DFT results

Q: What does r²SCAN with HSE06 band edges give for Pd2Ga deposited on ZnO(10-10) (remark: this method failed its lab check)?
A: The E_c − E_F at the interface is 0.06 eV and the E_F − E_v at the interface is 2.44 eV.

Task: estimate the r²SCAN with HSE06 band edges result for CuS deposited on 6H-SiC(000-1) (remark: this method failed its lab check).
Answer: E_c − E_F at the interface 2.08 eV and E_F − E_v at the interface 0.82 eV

Task: estimate the r²SCAN with HSE06 band edges result for HfSi deposited on AlAs(001) (remark: this method failed a lab check: a barrier's change between two contacts on one III–V crystal; this method failed a lab check: a barrier's change between two nitrides or other such compounds on Si or Ge).
Answer: E_c − E_F at the interface 1.02 eV and E_F − E_v at the interface 0.97 eV

Task: estimate the r²SCAN+rVV10 with HSE06 band edges result for the orthorhombic Y3Ge4(001)/cubic Li2S(111) interface (remark: this method failed a lab check: a barrier's change between two metals on one substrate).
Answer: E_c − E_F at the interface 1.06 eV and E_F − E_v at the interface 3.27 eV

Task: estimate the r²SCAN+rVV10 with HSE06 band edges result for NiSi2(110)/1L-ZrS3 (remark: this method failed a lab check: a barrier's change between two contacts, against spectra).
Answer: E_c − E_F at the interface 0.024 eV and E_F − E_v at the interface 2.00 eV

Q: What does r²SCAN+rVV10 with HSE06 band edges give for the cubic ScAl3(110)/tetragonal LaCuOS(102) interface (remark: this method failed a lab check: a barrier's change between two metals on one substrate)?
A: The E_c − E_F at the interface is 1.20 eV and the E_F − E_v at the interface is 1.65 eV.

Task: estimate the r²SCAN+rVV10 with HSE06 band edges result for CuAu(101) on C(001) (diamond structure).
Answer: E_c − E_F at the interface 4.43 eV

Task: estimate the r²SCAN+rVV10 with HSE06 band edges result for Pd(111) on a ZrSiO4(101) substrate.
Answer: E_c − E_F at the interface 3.84 eV

Q: What does r²SCAN with hybrid band edges give for a film of Si0.9Al0.1O1.95 on GaSb (remark: a learned potential made the glass; this method failed its lab check)?
A: The electron barrier height is 4.138 eV and the hole barrier height is 4.665 eV.

Task: estimate the r²SCAN+rVV10 with HSE06 band edges result for the hexagonal ThNi2(10-11)/rhombohedral LaAlO3(10-14) interface (remark: this method failed a lab check: a barrier's change between two metals on one substrate).
Answer: E_c − E_F at the interface 1.03 eV and E_F − E_v at the interface 4.21 eV

Task: estimate the r²SCAN+rVV10 with HSE06 band edges result for the hexagonal La(0001)/tetragonal HgCdTe2(112) [zincblende (110)] interface (remark: this method failed a lab check: a barrier's change between two metals on one substrate).
Answer: E_c − E_F at the interface -0.52 eV and E_F − E_v at the interface 0.95 eV

Q: What does HSE06 hybrid DFT give for C_As at the TiN(001)/In0.5Ga0.5As(001) interface (sheet concentration of 1.44×10¹⁴ atoms/cm²) (remark: the Fermi level reaches a band edge; an idealized interface; the same calculation in r2SCAN failed its lab check on Si and Ge)?
A: The electron barrier height is 0.58 eV and the p-type Schottky barrier height is 0.05 eV.

Task: estimate the r²SCAN with HSE06 band edges result for Pb deposited on Si(001).
Answer: E_c − E_F at the interface 0.78 eV and E_F − E_v at the interface 0.34 eV
In experiments on Pb on Si, the Schottky barrier for electrons is 0.7 eV ((111) face, Pb on Si(111) 7x7 surface, capacitance-voltage) and the Schottky barrier for holes is 0.55 eV (300 K).

Q: What does r²SCAN with hybrid band edges give for a film of ZrO1.71N0.19 on 4H-SiC (remark: a learned potential made the glass; this method failed a lab check: barrier for electrons)?
A: The electron barrier height is 0.014 eV.

Q: What does r²SCAN with HSE06 band edges give for MgRh deposited on CdS(10-10) (remark: this method failed its lab check)?
A: The E_c − E_F at the interface is 0.09 eV and the E_F − E_v at the interface is 2.07 eV.

Q: What does r²SCAN+rVV10 with HSE06 band edges give for the hexagonal Hf3Al3C5(0001)/monoclinic Ta2O5(100) interface (remark: this method failed a lab check: a barrier's change between two metals on one substrate)?
A: The E_c − E_F at the interface is 0.35 eV and the E_F − E_v at the interface is 4.34 eV.

Q: What does r²SCAN+rVV10 with HSE06 band edges give for the orthorhombic ZrSi2(010)/rhombohedral Fe2O3(01-12) interface (remark: this method failed a lab check: a barrier's change between two metals on one substrate)?
A: The E_c − E_F at the interface is 1.15 eV and the E_F − E_v at the interface is 2.29 eV.

Task: estimate the r²SCAN with HSE06 band edges result for Sr5Si3 on Si(001), with segregated Ge (remark: this method failed its lab check).
Answer: E_c − E_F at the interface 0.17 eV and E_F − E_v at the interface 0.94 eV

Q: What does r²SCAN with HSE06 band edges give for ErAu2 deposited on ZnO(0001) (remark: this method failed its lab check; 4f levels left out)?
A: The E_c − E_F at the interface is -1.14 eV and the E_F − E_v at the interface is 3.64 eV.

Task: estimate the r²SCAN with HSE06 band edges result for ZrZn2 deposited on Si(110) (remark: this method failed its lab check).
Answer: E_c − E_F at the interface 0.39 eV and E_F − E_v at the interface 0.72 eV

Task: estimate the r²SCAN+rVV10 with HSE06 band edges result for the orthorhombic Cu3Al(100)/rhombohedral ZnCO3(10-14) interface (remark: this method failed a lab check: a barrier's change between two metals on one substrate).
Answer: E_c − E_F at the interface 2.56 eV and E_F − E_v at the interface 3.28 eV

Q: What does r²SCAN with hybrid band edges give for a film of La0.8Si0.2O1.6 on Si (remark: a learned potential made the glass; this method failed its lab check)?
A: The electron barrier height is 2.371 eV and the hole barrier height is 2.349 eV.

Task: estimate the r²SCAN with HSE06 band edges result for LaTe deposited on 4H-SiC(000-1) (remark: this method failed its lab check).
Answer: E_c − E_F at the interface 2.62 eV and E_F − E_v at the interface 0.52 eV

Q: What does r²SCAN with hybrid band edges give for a film of P0.8Nb0.2O2.5 on GaN (remark: a learned potential made the glass; this method failed a lab check: barrier for electrons)?
A: The electron barrier height is 3.082 eV.